Simulation summary

With r2SCAN+rVV10, we obtain for an orthorhombic Ag₂O₃(010)/cubic BN(110) junction a separation work of 2.33 J/m2, a shortest film–substrate distance of 1.42 angstrom and a dipole potential step across the interface of -0.29 eV.

Calculations on a cubic TmAu(100)/orthorhombic Ir₂Si(100) junction with r2SCAN+rVV10 yield a separation work of 4.96 J/m2, a shortest film–substrate distance of 2.64 angstrom and a contact potential difference (CPD) of -0.94 eV.

With r2SCAN+rVV10, we obtain for a SiC(110) (F4̄3m)/cubic BN(110) junction a separation work of 1.83 J/m2, a shortest film–substrate distance of 1.62 angstrom and a dipole potential step across the interface of -0.09 eV.

With r2SCAN+rVV10, we obtain for a tetragonal YSi₂(001)/cubic CsCl(110) junction (remark: this method failed a lab check: work of separation) a separation work of 0.28 J/m2.